First-principles data

orthorhombic MoTiV2S8 (Pmm2, orthorhombic), Pb substituting for vanadium (site 2 of 2), 1 in 4 by PBEsol+DMFT → max. long-lived d moment (PM state) 0.830 Bohr magnetons, largest instantaneous d-shell moment m_inst 1.878 Bohr magnetons
monoclinic FeSr2As2O6 (C2/m, monoclinic), neutral missing O atom (3-fold site), 33-atom cell by PBEsol+DMFT → max. long-lived d moment (PM state) 3.861 Bohr magnetons, largest instantaneous d-shell moment m_inst 3.881 Bohr magnetons
monoclinic Mn2PbBr6 (C2/m, monoclinic) by PBEsol+DMFT → max. long-lived d moment (PM state) 4.874 Bohr magnetons, largest instantaneous d-shell moment m_inst 4.887 Bohr magnetons
beta1-AlCu3, Cr substituting for Al, 1 in 8 by PBEsol+DMFT → max. long-lived d moment (PM state) 4.085 Bohr magnetons, largest instantaneous d-shell moment m_inst 4.205 Bohr magnetons
orthorhombic CuSrS2 (Cmcm, orthorhombic) by PBEsol+DMFT → max. long-lived d moment (PM state) 0.000 Bohr magnetons, largest instantaneous d-shell moment m_inst 0.480 Bohr magnetons, mass enhancement m*/m 1.011
trigonal V6Ge2P (P31m, trigonal), neutral missing Ge atom, 27-atom cell by PBEsol+DMFT → max. long-lived d moment (PM state) 0.310 Bohr magnetons, largest instantaneous d-shell moment m_inst 1.934 Bohr magnetons
VSnS4 (Imma), (110) surface, 9.8 Å film by PBEsol+DMFT → max. long-lived d moment (PM state) 1.299 Bohr magnetons, largest instantaneous d-shell moment m_inst 2.051 Bohr magnetons, mass enhancement m*/m 2.192
tetragonal RuNiLaBaO6 (I-4, tetragonal) by PBEsol+DMFT → max. long-lived d moment (PM state) 2.447 Bohr magnetons, largest instantaneous d-shell moment m_inst 2.744 Bohr magnetons
(110)-oriented tetragonal Co2RhHf3 surface (P4/mmm, tetragonal), 8.9 Å film by PBEsol+DMFT → max. long-lived d moment (PM state) 0.463 Bohr magnetons, largest instantaneous d-shell moment m_inst 1.512 Bohr magnetons, mass enhancement m*/m 1.456
tetragonal CuAg3Co3Ir (P-4m2, tetragonal), Zn substituting for Ir, 1 in 4 by PBEsol+DMFT → max. long-lived d moment (PM state) 1.673 Bohr magnetons, largest instantaneous d-shell moment m_inst 1.884 Bohr magnetons
tetragonal NiTaTi2 (P4/mmm, tetragonal) by PBEsol+DMFT → max. long-lived d moment (PM state) 0.134 Bohr magnetons, largest instantaneous d-shell moment m_inst 1.630 Bohr magnetons, mass enhancement m*/m 1.173
cubic PtFe4Hf (F-43m, cubic), Ta substituting for Hf, 1 in 4 by PBEsol+DMFT → max. long-lived d moment (PM state) 1.434 Bohr magnetons, largest instantaneous d-shell moment m_inst 2.181 Bohr magnetons
tetragonal RuCaB (P4/nmm, tetragonal) by PBEsol+DMFT → max. long-lived d moment (PM state) 0.082 Bohr magnetons, largest instantaneous d-shell moment m_inst 1.430 Bohr magnetons, mass enhancement m*/m 1.079
rhombohedral HfMnF6 (R-3, rhombohedral) by PBEsol+DMFT → max. long-lived d moment (PM state) 4.915 Bohr magnetons, largest instantaneous d-shell moment m_inst 4.923 Bohr magnetons
zeta-V2O5 (C2/m, monoclinic), neutral missing O atom (site 7 of 8), 42-atom cell by PBEsol+DMFT (remark: doubtful: differences from other cells or methods may come from unequal k-meshes, smearings or other settings) → max. long-lived d moment (PM state) 0.909 Bohr magnetons, largest instantaneous d-shell moment m_inst 1.641 Bohr magnetons
(11-20)-oriented trigonal CoLiNa2H6 surface (P-3m1, trigonal), 10.0 Å film by PBEsol+DMFT → max. long-lived d moment (PM state) 0.052 Bohr magnetons, largest instantaneous d-shell moment m_inst 1.174 Bohr magnetons